## GaAl2N2As (#156)
DFT (LDA) results
density of states within about 0.4 eV of the Fermi level: 0.136 states/eV per atom